Calculated properties

FeRuIr6 (#65)
functional: AM05
remark: not the ground state; doubtful: it includes the strain energy of another functional's geometry
ΔH_mix relative to RuIr3 (I4/mmm) and FeIr3 (I4/mmm): 4.313 meV/atom